Calculated properties

SiO2 in Cc, -2.4% uniaxial strain along [010] | PET-OMat-S (machine-learned potential) | elastic strain energy 1.579 meV atom⁻¹ | σ (uniaxial, tension positive) -1.306 GPa
tetragonal Ca2Pb3Sb2Sn in P-4m2, [110], [001] shear strain component = +0.75% | PET-OMAD-S (machine-learned potential) | elastic strain energy 0.096 meV atom⁻¹ | shear stress σ_s 0.154 GPa
cubic O3W, uniaxial [001] strain of -0.8% | SevenNet-l3i5 (machine-learned potential) | elastic strain energy 1.724 meV atom⁻¹ | σ (uniaxial, tension positive) -4.850 GPa
orthorhombic Au2CuMn3Sn2 in Amm2, uniaxial [100] strain of +1% | PET-OMat-S (machine-learned potential) | elastic strain energy 0.445 meV atom⁻¹ | σ (uniaxial, tension positive) 0.848 GPa
monoclinic B2La4N5 in C2/m, uniaxial [100] strain of +1.6% | CHGNet 0.3.0 (machine-learned potential) | elastic strain energy 0.694 meV atom⁻¹ | σ (uniaxial, tension positive) 0.946 GPa
wurtzite AlSb in P63mc, +2% equibiaxial strain in (10-10) | PBE | elastic strain energy 7.493 meV atom⁻¹ | average in-plane stress (tensile positive) 1.962 GPa
rhombohedral AlO3Y in R32, uniaxial [0001] strain of -2% | SCAN | elastic strain energy 2.363 meV atom⁻¹ | σ (uniaxial, tension positive) -3.495 GPa
orthorhombic Ge2SiSn in Pmm2, -3% biaxial strain in (010), no Poisson relaxation | GFN1-xTB (tight binding) | elastic strain energy 23.06 meV atom⁻¹ | average in-plane stress (tensile positive) -5.058 GPa
rhombohedral Ga3In2N5 in R3m, +1% equibiaxial strain in (0001) | SevenNet-l3i5+D3(BJ) (machine-learned potential) | elastic strain energy 2.600 meV atom⁻¹ | average in-plane stress (tensile positive) 3.110 GPa
HfNi5 in F-43m, +1.5% shear strain between [110] and [001] | PBEsol | elastic strain energy 0.904 meV atom⁻¹ | shear stress σ_s 1.638 GPa
t-Te, +3% equibiaxial strain in (0001) | PBEsol+D3 | elastic strain energy 8.349 meV atom⁻¹ | average in-plane stress (tensile positive) 1.344 GPa
3C-CSi in F-43m, +3% [110] uniaxial strain, lateral dimensions fixed | MEAM (force field) | elastic strain energy 11.43 meV atom⁻¹ | σ (uniaxial, tension positive) 11.57 GPa
trigonal As6Ga5In in P3m1, uniaxial [0001] strain of -1% | MACE-MPA-0+D3(BJ) (machine-learned potential) | elastic strain energy 0.997 meV atom⁻¹ | σ (uniaxial, tension positive) -1.346 GPa
δ′-NTi2 in I41/amd, +2% equibiaxial strain in (001) | PET-OMAD-S (machine-learned potential) | elastic strain energy 11.58 meV atom⁻¹ | average in-plane stress (tensile positive) 7.185 GPa
CuInPCl in I212121, -1% biaxial strain in the (001) plane | MACE-MPA-0 (machine-learned potential) | elastic strain energy 0.351 meV atom⁻¹ | average in-plane stress (tensile positive) -0.250 GPa
hexagonal GeIr3LaSi in P6/mmm, -3% equibiaxial strain in (0001) | PBEsol | elastic strain energy 38.22 meV atom⁻¹ | average in-plane stress (tensile positive) -12.26 GPa
tetragonal Ag3Pd in I4/mmm, +3% [001] uniaxial strain, lateral dimensions fixed | PET-OMat-S (machine-learned potential) | elastic strain energy 5.427 meV atom⁻¹ | σ (uniaxial, tension positive) 3.311 GPa
orthorhombic AsBInP in Pmn21, -2.4% biaxial strain in (001), no Poisson relaxation | PET-OMAD-S+D3(BJ) (machine-learned potential) | elastic strain energy 14.77 meV atom⁻¹ | average in-plane stress (tensile positive) -5.742 GPa
rhombohedral HfN5Ti2V2 in R3m, -1.6% equibiaxial strain in (0001) | SevenNet-l3i5 (machine-learned potential) | elastic strain energy 6.862 meV atom⁻¹ | average in-plane stress (tensile positive) -6.946 GPa
hexagonal Hg3InNa8Pb4 in P-6m2, -1.5% equibiaxial strain in (0001) | PBEsol+D3(BJ) (remark: doubtful: it includes the strain energy of another functional's geometry) | elastic strain energy -12.15 meV atom⁻¹
orthorhombic CCo2SW2 in Pmn21, uniaxial [010] strain of +3% | SevenNet-0 (machine-learned potential) | elastic strain energy 4.772 meV atom⁻¹ | σ (uniaxial, tension positive) 4.238 GPa
cubic BiCs2I6Na in Fm-3m, +1.5% equibiaxial strain in (111) | PBE | elastic strain energy 0.976 meV atom⁻¹ | average in-plane stress (tensile positive) 0.224 GPa
In3AlSb2As2 in C2, +1.6% biaxial strain in the (100) plane, other dimensions held | PBEsol | elastic strain energy 4.343 meV atom⁻¹ | average in-plane stress (tensile positive) 1.682 GPa
orthorhombic MoTaTi in Imma, [100], [001] shear strain component = +5.4% | EAM (force field) | elastic strain energy 13.35 meV atom⁻¹ | shear stress σ_s 4.465 GPa
γ-TiH in P42/mmc, -1.2% biaxial strain in the (001) plane | MACE-MPA-0 (machine-learned potential) | elastic strain energy 1.005 meV atom⁻¹ | average in-plane stress (tensile positive) -1.401 GPa
orthorhombic O4TiZr in Cmmm, +2.4% equibiaxial strain in (001) | LDA (remark: doubtful) | elastic strain energy 14.18 meV atom⁻¹
lanarkite-type MoO5Pb2, uniaxial [100] strain of +3% | PBEsol | elastic strain energy 2.325 meV atom⁻¹ | σ (uniaxial, tension positive) 1.674 GPa
monoclinic CoFe2Ni4Pd in C2/m, uniaxial [010] strain of -1.5% | MACE-MPA-0 (machine-learned potential) | elastic strain energy 1.305 meV atom⁻¹ | σ (uniaxial, tension positive) -2.320 GPa
cubic Ag2Se in Fm-3m, +1.2% equibiaxial strain in (001) | r2SCAN | elastic strain energy 0.123 meV atom⁻¹ | average in-plane stress (tensile positive) 0.128 GPa
trigonal As2HgO6 in P-31m, +1.5% equibiaxial strain in (0001) | PBEsol | elastic strain energy 5.575 meV atom⁻¹ | average in-plane stress (tensile positive) 5.317 GPa
CdZnSSe in P3m1, +1.12% shear strain between [0001] and [11-20] | PBE | elastic strain energy 0.173 meV atom⁻¹ | shear stress σ_s 0.198 GPa
orthorhombic FGaMnO5Sr2 in Pmmm, [100], [001] shear strain component = +3% | PET-OMat-S (machine-learned potential) (remark: not the ground state) | elastic strain energy 3.328 meV atom⁻¹ | shear stress σ_s 2.946 GPa